Simulation summary

We ran PET-MAD-S 1.6 (machine-learned potential) on Cs2GeI6Pb (P4/m, no. 83) (remark: doubtful: the cell and its end members may not have kept one structure) and found that its ΔE_mix vs. P4/mbm CsPbI3 and P4/mbm CsGeI3 is 11.86 meV per atom.